Calculated properties

r2SCAN+rVV10 gives YAg4Cd8 (I4/mmm) an elongation of the equilibrium morphology of 1, an equilibrium morphology flatness of 1, a dominant facet family's share of the equilibrium crystal shape (ECS) area of 17 %, a ⟨γ⟩_Wulff of 1.08 J/m^2, a 5 nm particle formation energy of 0.022 eV per atom and a Wulff crystal sphericity of 0.98. r2SCAN+rVV10 predicts that CeCoSb2 (#129) has an elongation of the equilibrium morphology of 1, an equilibrium morphology flatness of 1.14, a ⟨γ⟩_Wulff of 1.06 J/m^2, a 5 nm particle formation energy of -0.502 eV per atom, a Wulff crystal sphericity of 0.96 and an A({001})/A_total from the Wulff construction of 3.7 %.